DFT results

Crystal & Space group & Method & Bulk modulus B [GPa] & measured \\
\hline
orthorhombic perovskite zinc metagermanate & - & r2SCAN meta-GGA & 233 & - \\
BaSrHfGeO6 & F-43m & r2SCAN meta-GGA & 183 & - \\
barium aluminum telluride BaAl$_2$Te$_4$ & P2/m & r2SCAN+rVV10 & 27 & - \\
niobium zinc carbide Nb$_4$ZnC$_3$ & P6$_3$/mmc & r2SCAN meta-GGA & 219 & - \\
radium oxide RaO$_2$ & I4/mmm & r2SCAN+rVV10 & 77 & - \\
manganous oxide (MnO) & I-4m2 & r2SCAN+U & 117 & MnO (cubic, Fm-3m): bulk modulus = 154 GPa (polycrystal, 293 K) \\
zirconium tin oxide ZrSn$_2$O$_4$ & P2$_1$/c & r2SCAN+rVV10 & 63 & - \\
lead lanthanum vanadium sulfide Pb$_8$La$_4$V$_5$S$_{22}$ & P-1 & r2SCAN+rVV10 & 58 & - \\